DFT results

We ran r²SCAN+rVV10 on the cubic NiAl(110)/AlB2-type ThNi$_{2}$(10$\bar{1}$0) interface and found that its ideal work of separation is 3.93 J/m2, its shortest distance across the interface is 2.35 Å and its work function of the film minus that of the substrate is 0.20 eV.
We ran r²SCAN+rVV10 on the palmierite-type Ba$_{3}$V$_{2}$O$_{8}$(0001)/trigonal CaI$_{2}$(0001) interface and found that its ideal work of separation is 0.19 J/m2, its shortest distance across the interface is 3.67 Å and its potential step due to the interface dipole is -0.10 eV.
When the cubic YMg(110)/rhombohedral Ga$_{2}$O$_{3}$(01$\bar{1}$2) interface is calculated with r²SCAN+rVV10 (remark: this method failed a lab check: work of separation), the ideal work of separation is 2.67 J/m2.
When the tetragonal Y$_{2}$BiO$_{2}$(001)/cubic MgSe(100) interface is calculated with r²SCAN+rVV10 (remark: this method failed a lab check: work of separation), the ideal work of separation is 1.17 J/m2.
We ran r²SCAN+rVV10 on the cubic TmAu(111)/tetragonal TeO$_{2}$(101) interface (remark: this method failed a lab check: work of separation) and found that its ideal work of separation is 5.06 J/m2.
We ran r²SCAN+rVV10 on the W(110)/Ta$_{2}$O$_{5}$(110) interface (remark: this method failed a lab check: a work of adhesion's change between two substrates) and found that its ideal work of separation is 1.66 J/m2, its metal–substrate work of adhesion W$_{a}$ (not exceeding 2σ_metal) is 1.66 J/m2 and its Young contact angle θ$_{Y}$ is 125 degrees.
We ran r²SCAN+rVV10 on the rock-salt HoAs(100)/cubic SrTiO$_{3}$(100) interface (remark: this method failed a lab check: work of separation) and found that its ideal work of separation is 1.93 J/m2.
We ran r²SCAN+rVV10 on Pt(001) on IrO2(101) (rutile structure) and found that its ideal work of separation is 2.64 J/m2, its metal–substrate work of adhesion W$_{a}$ (not exceeding 2σ_metal) is 2.64 J/m2, its Young contact angle θ$_{Y}$ is 87 degrees and its film–substrate separation is 1.69 Å.